rammelsbergite (NiAs2) (Pnnm) by phonons alone in r²SCAN, at 300 K -> electron mean free path at room temperature 12.4 nm, ρ_ph(300 K) 16.03 μΩ cm
NaCl-type NdSe by phonons alone in PBEsol, at 300 K -> electron mean free path at room temperature 4.6 nm
Y3As2Se (Immm) by phonons alone in PBEsol, at 300 K -> electron mean free path at room temperature 13.2 nm
Ti3SiN2 (P6_3/mmc) by phonons alone in PBEsol, at 300 K -> electron mean free path at room temperature 4.1 nm